TiHfN (Pmn21), (010) slab, 10.3 Å film | PBEsol | density of states within about 0.2 eV of the Fermi energy: 0.926 states/eV per atom
HfSiC2 (P3m1), Al_Si (site 1 of 2), 1 in 18 | r²SCAN | ΔE_sub: 1.04 eV
TiGeSi (C2/c), (001) slab, 4.4 Å film | PBE | average nearest-neighbor distance: 2.528 angstrom | slab thickness d between the centres of the outermost atoms: 2.451 angstrom | minimum atomic pair distance r_min: 2.412 angstrom
Cu2CdSnO4 (P312), neutral O vacancy (3-fold site), 24-atom cell | PBE (remark: doubtful: the average over energy may be far from the value at the Fermi level itself, and can even change the other way) | density of states within about 0.4 eV of the Fermi energy: 0.176 states/eV per atom
Zn2SeTe (R3m), As substituting for Se, 1 in 7 | PBEsol | length of lattice vector a: 4.118 angstrom | cell length c: 20.45 angstrom | average bond length at the dopant site (4 nearest neighbors): 2.389 angstrom | relative variation of the volume per atom: -0.509 %
TiSi2, (001) surface slab, about 9 Å thick, with Ta for the outermost Ti | PBEsol | density of states within about 0.2 eV of the Fermi energy: 0.692 states/eV per atom
Na2In3Sn3 (Pmmm) | PBE | density of states within about 0.4 eV of the Fermi energy: 0.477 states/eV per atom
SnPbSeTe (R3m) | GLLB-SC | computed band gap Eg: 0.67 eV